First-principles data

## Fe4 Se1 Te3 in P4mm, No. 99, -1.5% axial strain in the [100] direction
DFT-LDA results
DOS near E_F (about ±0.2 eV): 0.670 states/eV per atom
spin polarisation of the electronic states near the Fermi level: 18.00 %
maximum local spin moment: 2.306 μ_B

## S1 Se1 Zn2 in P3m1, No. 156
PET-MAD-S 1.6 (machine-learned potential) results
E_f: -0.93 eV atom⁻¹

## Ge1 Si1 Sn1 in P-3m1, No. 164, -0.75% axial strain in the [11-20] direction
GFN1-xTB (tight binding) results
strain energy: 0.352 meV atom⁻¹
axial stress under uniaxial loading (tensile positive): -0.544 GPa

## MgPbS2 (magnesium lead sulfide) in P-4m2, No. 115
WC results
calculated energy band gap: 0.88 eV

## C2 Hf1 Si1 in Cm, No. 8
HSE06 hybrid DFT results
calculated energy band gap: 1.45 eV

## Mn2Sb in P4/nmm
revTPSS results
remark: not the ground state
net spin moment: 1.77 Bohr magnetons per atom
measured: saturation moment per atom 0.624 μB

## Mo3Pd in Pm-3m
EAM (force field) results
remark: without LO-TO splitting
highest phonon wavenumber at q = 0 (without LO–TO splitting): 197 1/cm

## fcc Au
r2SCAN meta-GGA results
compression modulus: 155 GPa
measured: bulk modulus 165 GPa (typical value)